Ta2Ag (P4/nmm) / EAM (force field) (remark: doubtful: it relaxed to a cell whose proportions differ from the given one's by over 8%; without LO-TO splitting) / highest optical phonon frequency at Γ 153 cm^-1
half-Heusler HfIrSb / vdW-DF2 (remark: without LO-TO splitting) / highest optical phonon frequency at Γ 151 cm^-1